According to DD-r2SCAN, the Sn_Hf-Sn_Hf associate in baddeleyite-type HfO2 (charge-state-specific ground-state geometry) (remark: not checked against measurements) has a transition level ε(+/0) measured from the VBM of 0.68 eV, a linear pressure coefficient of ε(+1/0) − E_VBM of -3 meV/GPa and a d[E_C − ε(+1/0)]/dP of 11 meV/GPa.

According to r2SCAN+rVV10, a shorted capacitor of wurtzite Al0.75Y0.25N (0001) between Hf(0001) electrodes (8 cation planes thick, ordered alloy with zigzag chains of the rarer cation, hcp Hf strained to fit the film, single domain, planes counted from the interface that the polarization points away from) (remark: not checked against measurements; the electrode is strained by up to 5.0%; an interface reacted) has an out-of-plane polar offset Δz(cation–anion) at cation plane 1 of 2.23 Å, an out-of-plane polar offset Δz(cation–anion) at cation plane 2 of 0.59 Å, an out-of-plane polar offset Δz(cation–anion) at cation plane 3 of 0.58 Å, an out-of-plane polar offset Δz(cation–anion) at cation plane 4 of 0.58 Å, an out-of-plane polar offset Δz(cation–anion) at cation plane 5 of 0.58 Å and an out-of-plane polar offset Δz(cation–anion) at cation plane 6 of 0.59 Å.

At the LAK on r2SCAN geometries level, a Ga atom (with a share of the trapped electrons; neighbours O at 1.84, 1.89 and 1.90 Å; nearest metal Ga at 2.50 Å; 1.58 Å from the defect) at an O vacancy with one H 2.2 Å away (charge -1; as H on metal; the missing O was bonded to 3 Ga; the metals nearest to the vacant site are Ga at 1.6 Å, Ga at 1.6 Å, Ga at 2.5 Å, Ga at 3.2 Å and Ga at 3.3 Å) in amorphous multicomponent oxide with In, Ga and Zn cations in a mole ratio of 1:3:2 (remark: such values missed their lab check; a learned potential made the glass; metals trap two of the electrons, and in HSE06 such forms are almost never as stable as charge +1; the sign means little, as η is near 1) shows a ⁷¹Ga quadrupolar coupling constant C_Q of -18.9 MHz and an EFG asymmetry parameter η of 0.94.

According to harmonic transition-state theory on RPBE//rev-vdW-DF2, the reaction SiH3CH3* → CH3* + SiH3* on Si-terminated MnP-type RhSi(011) (axes b < a < c) precovered with 10.1 F per nm² (1.58 nm² surface supercell) (remark: the layer has a lower arrangement that the search missed; the saddle has no imaginary mode on a rigid slab; the surface itself rearranges; counts from the reactant's rearranged layer; the top may be too high, as its layer is in a higher form than the reactant's; may include a further rebuilding of the surface) has a log10 of the reactive sticking coefficient at 300 °C, neglecting site blocking by the layer of -22.8.

At the PBEsol ΔSCF on r2SCAN geometries level, the Mg_Al-v_Al associate in rhombohedral perovskite LaAlO3 (charge -2, atom: Mg with 5 O at 1.94 to 1.99 Å, part of the defect) (remark: such values missed their lab check, which had only other elements; the frozen core may make Mg's shifts 10 to 20% too large) shows a Mg 2p core-level binding energy shift relative to substitutional Mg on the Al site in charge state -1 of 0.55 eV.

According to PBEsol on HSE06 geometries, the Ga_Al-v_Al associate in 2H-AlN (charge -1, spin 1, about C1 symmetry, nucleus: Al with 4 N at 1.87 to 1.89 Å, 1.87 Å from the atom with the most spin) has a ²⁷Al nuclear quadrupole coupling constant (NQCC) of 3.04 MHz and a N↑ − N↓ in the atom's Voronoi cell of 0.001 electrons.

At the r2SCAN+rVV10 level, initially bare anatase TiO2(001), after adsorbing 0.8 HF per nm² (1.28 nm² cell) (remark: a rebuilt layer, which a real surface needn't reach; the starting surface has a lower form) shows an avg. Bader partial charge, added H on 1 O of 0.61 e and a mean H-O bond distance for added H coordinated to 1 O of 0.967 Å.

At the r2SCAN molecular dynamics level, the recoil ejection of H from the surface of clean W(110) surface after addition of 21.2 H/nm² (one trajectory with 2.985 eV imparted along the outward normal to the topmost atom, H, held to the surface by 2 H-W bonds, 0.85 nm² surface cell at 0 K) shows a net upward shift of the hydrogen atom 2.34 fs into the trajectory of 0.53 Å, a net upward shift of the hydrogen atom 5.26 fs into the trajectory of 1.06 Å, a net upward shift of the hydrogen atom 9.69 fs into the trajectory of 1.57 Å, a net upward shift of the hydrogen atom 16.59 fs into the trajectory of 2.08 Å and a net upward shift of the hydrogen atom 24.11 fs into the trajectory of 2.51 Å.

According to RPBE on rescaled rev-vdW-DF2 geometries, a layer of H adatoms on Al/Ru-terminated RuAl(110) (H areal density 10.5 atoms nm⁻²) (remark: the same calculation in rev-vdW-DF2 missed its lab check on pure metals) has an average adsorption energy per hydrogen atom relative to ½ H2(g), exothermic adsorption negative of -0.53 eV.

According to rev-vdW-DF2, a 2-atom Sb cluster on monolayer MoTe2 (lowest form found, unreacted with the surface) (remark: the same calculation in r2SCAN+rVV10 missed its lab check; a cluster changed between flat and heaped in this method) has a per-atom dissociation energy of the supported cluster into isolated adatoms of 1.28 eV, an adatom detachment energy (one atom, final state an isolated adatom) of 2.56 eV and an E_b = (E_slab + n E_atom − E_cluster/slab)/n of 1.85 eV.

According to optB86b-vdW on r2SCAN geometries, Pd migration by the vacancy mechanism in WSi2 in I4/mmm (on Si's site, paired with a vacancy of Si) (remark: not checked against measurements; may not be converged with the cell's size) has a vacancy–solute binding energy, positive for attraction of -0.28 eV.

According to HISS + transition-state theory with a kT/h prefactor, a near-interface oxygen vacancy in the HfO2/Ga-terminated GaAs(001) stack (0.1 Å into the GaAs from interface 1, the upper cation-terminated (001) face of GaAs against HfO2, total charge +1, reaction: H in the O vacancy → the vacancy + H on a nearby anion) (remark: one path at one site in one model; not checked against measurements) has a log10 of the ZPE-corrected forward rate constant in s⁻¹ at 125 °C of -7.9, a log10 of the ZPE-corrected forward rate constant in s⁻¹ at 400 °C of 0.8, a log10 of the reverse-reaction rate per second with zero-point vibrational energy correction, 125 °C of -1.1 and a log10 of the reverse-reaction rate per second with zero-point vibrational energy correction, 400 °C of 4.9.

At the harmonic transition-state theory on optB88-vdW//rev-vdW-DF2 level, the reaction Ir(CH2CHCHCH2)(Cp)* + O* → Ir(cyclo[CCHCHCHCH])(CH2CHCHCH2)* + OH* on Ir(211) precovered with 7.7 O per nm² (1.82 nm² surface supercell) (remark: the same calculation in rev-vdW-DF2 missed its lab check on clean surfaces' barriers; may be too fast, as any rise to the separated fragments isn't counted) shows a 200 °C forward rate constant per site at unit coverages, log10(k/s⁻¹) of 3.2, a 300 °C forward rate constant per site at unit coverages, log10(k/s⁻¹) of 4.8 and a 400 °C forward rate constant per site at unit coverages, log10(k/s⁻¹) of 6.0.

At the PBEsol on HSE06 geometries level, the P_Ge-v_Ge associate in diamond-cubic Ge (at the measured lattice, charge 0, spin 1/2, about Cs symmetry, nucleus: Ge with 4 Ge at 2.44 to 2.47 Å, 4.18 Å from the atom with the most spin, mean of 2 alike) (remark: probably depends on the cell's size; sensitive to the k-mesh; rough, as it's sensitive to the k-mesh; the isotropic part lacks core polarization) shows a ⁷³Ge Fermi contact hyperfine interaction of -6.59 MHz and a uniaxial part (A∥ − A_iso)/2 of the Ge-73 hyperfine tensor of -1.95 MHz.

According to HSE06 on r2SCAN+rVV10 geometries, Pca2₁ HfO2 with Y on 6.25% and P on 6.25% of the cation sites (zero pressure, single Hf28Y2P2O64 SQS realization, uniform (no nucleation or domain walls) switching via Pbcm with through-plane O displacement past the cations) (remark: not checked against measurements) has a barrier height for polarization switching of 223.2 meV per formula unit.

At the LAK on r2SCAN geometries level, an O atom (bonded to 2 In, 1 Ga and 1 Zn at 1.87 to 2.45 Å) in amorphous multicomponent oxide with In, Ga and Zn cations in a mole ratio of 3:1:1 (quenched structure 8, no defects) (remark: such values missed their lab check; a learned potential made the glass) shows a C_Q(¹⁷O) of -3.92 MHz.

According to DFT (r2SCAN), heavily doped GaSb (F-43m) with 1.56% substitution of Sb by Ge ([Ge] = 2.7×10²⁰ cm⁻³) (periodically repeated neutral impurities, r2SCAN+rVV10 lattice of the pure host) (remark: the same calculation in HSE06 missed its lab check) has a Δm*_opt/m*_opt due to SOC (undoped host, rigid bands, same p) of 24 %.

According to r2SCAN with half a core hole, an O atom (neighbours Zn at 1.92 Å (which has 4 O), In at 2.10 Å (5 O), In at 2.25 Å (7 O)) in a-InZnO (In:Zn = 1:1) (quenched structure 7, no defects, broadening of 1 eV, energy axis shifted so the ZnO peak matches experiment) (remark: such values missed their lab check; a learned potential made the glass) has an oxygen K-edge XAS onset (0.25 Mb cross-section threshold) of 530.62 eV, a centroid energy of the O K-edge absorption spectrum between 528 and 548 eV of 538.40 eV, an O K-edge XANES peak energy (peak 1 of 4) of 532.6 eV, an energy position of oxygen K-edge XANES peak 2 of 4 of 536.3 eV, an O K-edge XANES peak position (peak 3 of 4) of 541.4 eV and an O K-edge XAS peak position (4th of 4 peaks) of 546.7 eV.

At the PBE0-D3(BJ)/SMD//B3LYP-D4 level, the NH3-promoted aqueous hydrolysis of the Si-Si bond of SiF3-SiH3 (Si cluster model) (explicit solvation by 3 further H2O, 1 mol dm⁻³ etchant, by an associative mechanism) (remark: this method missed its lab check) shows an overall free-energy barrier ΔG‡ (25 °C, largest climb from the reactants or any earlier minimum) of 72.9 kJ/mol and a log₁₀(k_TST/s⁻¹) per bond (25 °C, [etchant] = 1 M) of 0.0.

At the ωB97M-V/SMD//B3LYP-D4 level, the second transition state in the aqueous oxidation of the Si-Si bond of SiF2-Si on an edge of a ten-atom cage cut from silicon and capped with H, as on a (100) face (a cluster model of silicon) by H2O2 with HCl (3 further explicit waters, etchant at 1 mol/L, its parts already together, multistep oxidation; at this point: 2 Si-O bonds form, Si-Si breaks, O-O breaks and H transfer) shows a Wiberg index of the scissile Si–Si bond to the leaving group of 0.76, an intrinsic atomic orbital partial charge on the central silicon atom of 1.28 e, a q_IAO(leaving Si) of -0.02 e and a Wiberg bond order (WBO) of the forming silicon–oxygen bond of 0.04.

According to DFT (PBEsol), a 3-atom Fe cluster on α-cristobalite SiO2(101) with 4.9 single silanols per nm² (lowest form found, unreacted with the surface) (remark: the same calculation in r2SCAN+rVV10 missed its lab check; rests on an intact structure that is metastable against reacting with the surface) has a per-atom dissociation energy of the supported cluster into isolated adatoms of 1.66 eV, a formation energy per metal atom (reference: bulk metal) of 3.23 eV and an E_b = (E_slab + n E_atom − E_cluster/slab)/n of 2.43 eV.

At the DD-RSH-CAM level, the point defect Ir_Cu in Cu2O in Pn-3m, no. 224 (remark: this charge state isn't settled) shows a shortest Ir–O bond length, q = +2 of 2.05 Å, a Δr(Ir) from the lattice site, q = +2 of 0.05 Å, a shortest Ir–O bond length, q = +1 of 1.98 Å, a Δr(Ir) from the lattice site, q = +1 of 0.00 Å, a shortest Ir–O bond length, q = 0 of 1.99 Å and a Δr(Ir) from the lattice site, q = 0 of 0.00 Å.

According to harmonic transition-state theory on r2SCAN+rVV10//rev-vdW-DF2, CH3OH* dissociation into CH2OH* + H* on the Ru(10-15) surface at an acac coverage of 1.8 nm⁻² (1.69 nm² cell, acac: acetylacetonate) (remark: the same calculation in rev-vdW-DF2 missed its lab check on clean surfaces' barriers; any barrier to entering the layer is left out) has a log10 of the reactive sticking coefficient at 300 °C, neglecting site blocking by the layer of 0.0.

According to r2SCAN-D4/SMD//B3LYP-D4, the aqueous cleavage of the Si-O bond of Si(OH)3-OH by water (2 further explicit waters, in pure water, associative path) (remark: this method missed its lab check; the change with temperature is unreliable) has a log10 of the per-bond transition state theory rate in s⁻¹ at 80 °C in pure H2O of -0.9 and a log10 of the per-bond transition state theory rate in s⁻¹ at 160 °C in pure H2O of -0.2.